Calculated properties

Q: What does PBEsol give for wurtzite AlP [P6_3mc, hexagonal] ((0001)-plane biaxial strain: +1%)?
A: The volume is 20.7 Å3/atom.

Q: What does r2SCAN give for Au2MgZn [P4/mmm, tetragonal]?
A: The mass per unit volume is 12.16 g/cm^3, the mean nearest-neighbour distance is 2.758 Å, the cell parameter a is 3.218 Å, the c is 6.376 Å and the avg. NN distance at the Mg site (12 neighbors) is 2.949 Å.